Simulation summary

When the (201) surface of CaAgGa6 (P4/mmm) is calculated with r²SCAN, the E_surf is 0.78 J m⁻².

When the (100) surface of ScAl3N4 (Pmn21) is calculated with r²SCAN, the E_surf is 2.12 J m⁻².

We ran r²SCAN+rVV10 on tetragonal Cu3GaTe4(213) surface (I-42m) and found that its E_surf is 0.58 J m⁻².

When cubic CaCu4In(311) surface (F-43m) is calculated with r²SCAN, the E_surf is 1.22 J m⁻².